Simulation summary

Q: What does PET-OMat-S (machine-learned potential) give for Zr3Ru2NiGa3 (P-62m)?
A: The incompressibility is 143 GPa.

Q: What does GW (G0W0@r2SCAN) give for the (100) surface of Sr2AlGeAs (P21/m) (14.6 Å film)?
A: The calculated direct gap E_g,dir is 0.982 eV.